- (0 0 1)-oriented HfZrS₆ surface [Pm], terminated by 2 S over Zr, from the bulk band edges: r2SCAN+rVV10 electron affinity 4.70 eV
- (1 3 0)-oriented K₂MnS₂ surface [Ibam], terminated by K over half a plane of S and KS, from the bulk band edges: HSE electron affinity -0.13 eV
- SrCa3Sn2 [Pmc21], (010) surface, ending in Sr over Sn, from the bulk band edges: r²SCAN electron affinity 1.96 eV
- (1 0 1)-oriented β-cadmium diphosphide surface, terminated by Cd (out of CdP) over P (out of CdP) and P, from the bulk band edges: r²SCAN electron affinity 3.45 eV
- MnCrO4 [Cmcm], (112) surface, ending in O over O, from the bulk band edges: r2SCAN+U electron affinity 5.90 eV
- GaAsO4 [C2221], (011) surface, ending in half a plane of O over O, from the bulk band edges: HSE electron affinity 5.02 eV
- disodium peroxide (Na₂O₂) [P6̄2m], (112̄0) surface, terminated by 2 Na over Na and 6 O, from the bulk band edges: HSE electron affinity -0.47 eV
- Sr3SbP [Pnma], (001) surface, ending in 2 Sr over Sr, from the bulk band edges: HSE electron affinity 1.63 eV
- (0 0 1)-oriented Ba₂Al₆O₁₁ surface [Pnnm], terminated by 2 O (out of AlO₄) over 2 Al, from the bulk band edges: r²SCAN electron affinity 1.48 eV
- (0 0 1)-oriented CuIn₂PSe₂ surface [I4̄m2], terminated by half a plane of Cu over Se, from the bulk band edges: r2SCAN+rVV10 electron affinity 4.84 eV
- (2 1 0)-oriented Pb₃SnTe₄ surface [Pm3̄m], terminated by PbSnTe₂ over Pb₂Te₂, from the bulk band edges: r2SCAN+rVV10 electron affinity 3.82 eV
- (0 0 1)-oriented CaTiN₂ surface [Pmmn], terminated by Ca over N, from the bulk band edges: r²SCAN electron affinity 2.04 eV
- (0 1 1)-oriented BaO₃ surface [Aea2], terminated by half a plane of O over half a plane of Ba and O, from the bulk band edges: r²SCAN electron affinity 1.16 eV
- (1 0 0)-oriented Ti₃Sn₇O₂₀ surface [Cmmm], terminated by 5 O over Ti₃Sn₇O₁₀, from the bulk band edges: HSE electron affinity 5.14 eV
- BeSiAsP [Cc], (001) surface, ending in half a plane of BeSi over AsP, from the bulk band edges: HSE electron affinity 3.48 eV
- Cs4PbO4 [P21/c], (100) surface, ending in CsO over Cs, from the bulk band edges: r2SCAN+rVV10 electron affinity 1.20 eV
- K2Mo2O7 [P-1], (010) surface, ending in 2 O over K, from the bulk band edges: r²SCAN electron affinity 3.65 eV
- BaCuSF [P4/nmm], (100) surface, ending in BaCuSF over BaCuSF, from the bulk band edges: r²SCAN electron affinity 1.22 eV
- (1 0 0)-oriented CrPuO₃ surface [Pnma], terminated by 2 O over Pu, from the bulk band edges: HSE electron affinity 1.97 eV
- (0 0 1)-oriented C₈H₆Br₂CdN₄ surface [Cmcm], terminated by Br over CdC₈N₄H₆, from the bulk band edges: HSE electron affinity 5.02 eV
- (1 0 0)-oriented TiSi₂O₆ surface [C2/c], terminated by 2 O over Si, from the bulk band edges: r²SCAN electron affinity 4.52 eV
- (1 0 0)-oriented Sr₂Fe₃O₃Se₂ surface [Pbam], terminated by Fe over O, from the bulk band edges: r²SCAN electron affinity 2.50 eV
- (0 1 0)-oriented HgGeSe surface [Pmn2₁], terminated by Hg over Hg, from the bulk band edges: HSE electron affinity 4.27 eV
- (0 4 1)-oriented Ba₄InIrO₈ surface [Cmmm], terminated by BaO over In and 2 O, from the bulk band edges: HSE electron affinity 2.35 eV
- KSi2P3 [C2/c], (110) surface, ending in 2 P over 2 Si, from the bulk band edges: r²SCAN electron affinity 3.60 eV
- (0 0 1)-oriented Ba₃Ga₃N₅ surface [C2/c], terminated by half a plane of Ba over N, from the bulk band edges: r²SCAN (remark: The ionisation energy lies outside the usual range, so it may be wrong) electron affinity -0.32 eV
- (0 0 1)-oriented beta′-molybdic oxide surface, terminated by half a plane of O over Mo₂O₃, O, O, Mo₂O₃ and 4 O, from the bulk band edges: HSE electron affinity 6.07 eV [experimental value: MoO3 (Pnma): electron affinity 6.4 eV]
- (1 0 1̄)-oriented Sr₃B₂S₆ surface [C2/c], terminated by S over Sr, from the bulk band edges: HSE electron affinity 2.01 eV
- (0 1 0)-oriented Ba₃SiO surface [Pnma], terminated by half a plane of Ba over BaSi, from the bulk band edges: r2SCAN+rVV10 electron affinity 1.80 eV
- (1 0 0)-oriented In₈As₇P surface [F4̄3m], terminated by half a plane of In over 4 As, from the bulk band edges: HSE electron affinity 4.33 eV
- (112̄0)-oriented Ni₂InSbO₆ surface [R3], terminated by O over O and O, from the bulk band edges: r2SCAN+U electron affinity 5.72 eV
- (0 1 1)-oriented Dy₂Cu(SO₄)₂(TeO₃)₂ surface [P1̄], terminated by half a plane of O over half a plane of S₂O₂, O, half a plane of O and Dy, from the bulk band edges: r²SCAN (remark: 4f levels left out) electron affinity 6.97 eV